Calculated properties

We ran ωB97M-V/SMD//B3LYP-D4 on Si-N bond scission by aqueous HF in SiH(OH)2-NHSiH3 (a model cluster for Si3N4) (associative pathway, 3 additional explicit waters, etchant concentration 1 mol/L) (remark: this method missed its lab check; the change with temperature is unreliable; ωB97M-V's Si-N barriers are far below those from measured etch rates) and found that its effective activation Gibbs energy at 80 °C (maximum rise above the lowest preceding minimum, reactants included) is 57.9 kJ/mol and its log10 of the Eyring rate constant per bond (s⁻¹) at 80 °C and 1 M etchant is 4.3.

We ran ωB97M-V/SMD//B3LYP-D4 on the aqueous reaction Si(NH2)2(OH)-N(SiH3)2 + HF + H3O⁺ (Si–N cleavage, silicon nitride cluster model) (3 more waters included explicitly, 1 mol dm⁻³ etchant with its components already associated, proceeds associatively) (remark: this method missed its lab check; the change with temperature is unreliable; probably overstates the barrier, as another protonated group would leave first; ωB97M-V's Si-N barriers are far below those from measured etch rates) and found that its effective activation Gibbs energy at 80 °C (maximum rise above the lowest preceding minimum, reactants included) is 45.1 kJ/mol and its log₁₀(k_TST/s⁻¹) per bond (80 °C, [preassociated etchant] = 1 M) is 6.2.

When the aqueous cleavage of the Ge-N bond of Ge(OH)3-NH2 (a cluster model of the oxidised surface of a nitride of Ge) by HF (3 further explicit waters, etchant at 1 mol/L, associative path) is calculated with ωB97M-V/SMD//B3LYP-D4 (remark: this method missed its lab check; the change with temperature is unreliable; a structure keeps a stray imaginary mode), the effective activation Gibbs energy at 80 °C (maximum rise above the lowest preceding minimum, reactants included) is 34.4 kJ/mol and the log10 of the Eyring rate constant per bond (s⁻¹) at 80 °C and 1 M etchant is 7.8.

When the aqueous cleavage of the Si-O bond of Si(OSi(OH)3)(OH)2-OSi(OH)3 (a cluster model of SiO2) by OH⁻ (3 further explicit waters, etchant at 1 mol/L, associative path) is calculated with ωB97M-V/SMD//B3LYP-D4 (remark: this method missed its lab check; the change with temperature is unreliable), the effective activation Gibbs energy at 80 °C (maximum rise above the lowest preceding minimum, reactants included) is 52.0 kJ/mol and the log10 of the Eyring rate constant per bond (s⁻¹) at 80 °C and 1 M etchant is 5.2.